Computed values

Task: estimate the DFT-r2SCAN result for TiPtIr₂Si₄ (space group Pm, #6).
Answer: DOS within ~0.2 eV of E_F 0.395 states/eV per atom

Q: What does DFT-PBE give for WN (space group F4̄3m, #216)?
A: The DOS within ~0.2 eV of E_F is 0.959 states/eV per atom, the mean magnitude of the group velocity on the Fermi surface is 4.506 10⁵ m/s and the total energy with respect to the P63mc structure is 399.9 meV/atom.

Q: What does revPBE give for WRuIrCo (space group Pmmm)?
A: The DOS within ~0.2 eV of E_F is 0.514 states/eV per atom and the mean magnitude of the group velocity on the Fermi surface is 4.751 10⁵ m/s.

Task: estimate the PW91 result for ordered Ta₀.₅Nb₀.₅Ru (space group I4/mmm, #139) (at 10 GPa).
Answer: DOS within ~0.2 eV of E_F 1.070 states/eV per atom and mean magnitude of the group velocity on the Fermi surface 4.219 10⁵ m/s

Task: estimate the DFT-r2SCAN result for InGaNSb (space group Pmm2, #25).
Answer: DOS within ~0.2 eV of E_F 0.262 states/eV per atom and mean magnitude of the group velocity on the Fermi surface 8.048 10⁵ m/s

Q: What does DFT-PBE give for TaVMoSi₆ (space group P2, #3) (+2.4% biaxial strain in the (001) plane)?
A: The DOS within ~0.2 eV of E_F is 0.456 states/eV per atom, the total energy per atom referenced to zero strain is 20.79 meV/atom and the average of the two in-plane principal stresses (tension taken as positive) is 9.709 GPa.

Task: estimate the DFT-r2SCAN result for Hf₃ZrC₃N (space group Pmmm, #47).
Answer: DOS within ~0.2 eV of E_F 0.162 states/eV per atom

Q: What does DFT-PBE give for SrCeCuO₄ (space group I4mm, #107) (remark: doubtful)?
A: The DOS within ~0.2 eV of E_F is 0.547 states/eV per atom.

Task: estimate the DFT-r2SCAN result for Sr₂RhO₄ (space group I4/mmm, #139).
Answer: DOS within ~0.2 eV of E_F 0.317 states/eV per atom, spin polarization around the Fermi energy -87.07 % and largest atomic spin magnetic moment 0.705 μ_B

Q: What does DFT-PBEsol give for BaY₂Zr (space group P6̄m2, #187)?
A: The DOS within ~0.2 eV of E_F is 1.354 states/eV per atom.

Task: estimate the DFT-PBE result for CuRuCoNi (space group F-43m).
Answer: DOS within ~0.2 eV of E_F 1.170 states/eV per atom, mean magnitude of the group velocity on the Fermi surface 1.525 10⁵ m/s, spin polarization around the Fermi energy -41.43 % and largest atomic spin magnetic moment 2.006 μ_B

Task: estimate the SCAN result for HfTiSiGe (space group Pmm2) (at 6 GPa).
Answer: DOS within ~0.2 eV of E_F 0.474 states/eV per atom

Q: What does DFT-PBE give for Pb₂C (space group Imma, #74)?
A: The DOS within ~0.2 eV of E_F is 0.422 states/eV per atom.

Q: What does r²SCAN+rVV10 give for Co7GeSi (space group P3m1)?
A: The DOS within ~0.2 eV of E_F is 0.773 states/eV per atom, the spin polarization around the Fermi energy is -55.73 % and the largest atomic spin magnetic moment is 1.871 μ_B.

Q: What does DFT-r2SCAN give for AlB2-type TiB2 (space group P6/mmm)?
A: The DOS within ~0.2 eV of E_F is 0.131 states/eV per atom.

Q: What does DFT-PBE give for Heusler Ni₂MnSn (space group Fm3̄m, #225)?
A: The DOS within ~0.2 eV of E_F is 0.622 states/eV per atom, the mean magnitude of the group velocity on the Fermi surface is 4.667 10⁵ m/s, the spin polarization around the Fermi energy is -28.25 % and the largest atomic spin magnetic moment is 3.859 μ_B.

Task: estimate the DFT-r2SCAN result for MnCo2NiB4 (space group Pm).
Answer: DOS within ~0.2 eV of E_F 0.297 states/eV per atom, spin polarization around the Fermi energy -45.02 % and largest atomic spin magnetic moment 1.688 μ_B

Task: estimate the DFT-PBE result for ordered Ta₀.₇₅Nb₀.₂₅C (space group Cmmm, #65) (-1% uniaxial strain along [010]).
Answer: DOS within ~0.2 eV of E_F 0.336 states/eV per atom, total energy per atom referenced to zero strain 2.452 meV/atom and applied uniaxial stress (σ > 0 for tension) -7.348 GPa

Q: What does WC give for CaHg2Sb2 (space group I4/mmm) (at 2 GPa)?
A: The DOS within ~0.2 eV of E_F is 0.485 states/eV per atom.

Q: What does DFT-r2SCAN give for Ag₂Cu₃InSn₂ (space group Pm, #6) (-2% biaxial strain in the (100) plane)?
A: The DOS within ~0.2 eV of E_F is 0.338 states/eV per atom, the total energy per atom referenced to zero strain is 4.678 meV/atom and the average of the two in-plane principal stresses (tension taken as positive) is -1.601 GPa.

Task: estimate the DFT (LDA) result for LiTl (space group Fd3̄m, #227) (on the lattice of LiCd).
Answer: DOS within ~0.2 eV of E_F 0.165 states/eV per atom

Task: estimate the DFT-PBE result for ZrTa₂Si₆ (space group C222, #21) (-2.4% biaxial strain in the (010) plane).
Answer: DOS within ~0.2 eV of E_F 0.214 states/eV per atom, total energy per atom referenced to zero strain 25.16 meV/atom and average of the two in-plane principal stresses (tension taken as positive) -11.39 GPa

Task: estimate the DFT-r2SCAN result for NbZr₂CN₂ (space group I4mm, #107).
Answer: DOS within ~0.2 eV of E_F 0.306 states/eV per atom

Task: estimate the WC result for Sb (space group I4₁/amd, #141).
Answer: DOS within ~0.2 eV of E_F 0.532 states/eV per atom and mean magnitude of the group velocity on the Fermi surface 13.71 10⁵ m/s

Q: What does DFT-PBE give for HfCoNi₂Si₄ (space group Pm, #6) (+0.8% uniaxial strain along [100])?
A: The DOS within ~0.2 eV of E_F is 0.520 states/eV per atom, the total energy per atom referenced to zero strain is 0.356 meV/atom and the applied uniaxial stress (σ > 0 for tension) is 1.151 GPa.

Q: What does DFT (LDA) give for Li₂ScTa (space group Pmm2, #25)?
A: The DOS within ~0.2 eV of E_F is 0.774 states/eV per atom and the mean magnitude of the group velocity on the Fermi surface is 3.128 10⁵ m/s.

Task: estimate the SCAN result for LaBiFe2O6 (space group R32).
Answer: DOS within ~0.2 eV of E_F 0.330 states/eV per atom, spin polarization around the Fermi energy -35.33 % and largest atomic spin magnetic moment 3.787 μ_B

Task: estimate the DFT-PBE result for Ag₂CuSn (space group Pmm2, #25).
Answer: DOS within ~0.2 eV of E_F 0.287 states/eV per atom

Task: estimate the DFT-PBEsol result for NbTi2Si6 (space group C222) (-1.5% uniaxial strain along [010]).
Answer: DOS within ~0.2 eV of E_F 0.305 states/eV per atom

Q: What does DFT-r2SCAN give for WCrP₄ (space group Cm, #8)?
A: The DOS within ~0.2 eV of E_F is 0.167 states/eV per atom.

Task: estimate the r²SCAN+rVV10 result for TaMoTe₄ (space group P6̄m2, #187) (-1.2% biaxial strain in the (0001) plane).
Answer: DOS within ~0.2 eV of E_F 0.511 states/eV per atom

Task: estimate the DFT (LDA) result for Bi₂TiAlO₆ (space group I4/m, #87) (at 3 GPa) (remark: doubtful).
Answer: DOS within ~0.2 eV of E_F 0.330 states/eV per atom